Computed values

Within LAK with a full core hole on r2SCAN geometries, an O atom (neighbours In at 2.07 Å (which has 5 O), In at 2.10 Å (6 O), In at 2.13 Å (6 O); 2.88 Å from the defect) at an O vacancy (charge 0; the missing O was bonded to 3 In; nearest metals In at 1.9 Å, In at 2.0 Å, In at 2.3 Å, In at 3.5 Å and In at 3.8 Å) in amorphous In-Ga-Zn oxide (In:Ga:Zn = 10:1:1) (1 eV broadening, energy scale calibrated to ZnO's measured peak) (remark: such values missed their lab check; a learned potential made the glass; it may ionize in a larger cell) is found to have an onset of the O K-edge absorption (where the cross-section reaches 0.25 Mb) of 530.84 eV, a centroid of the O K-edge absorption (over 528 to 548 eV) of 538.00 eV, a peak energy of the O K-edge absorption (1st of 2 peaks) of 534.5 eV and a peak energy of the O K-edge absorption (2nd of 2 peaks) of 539.3 eV.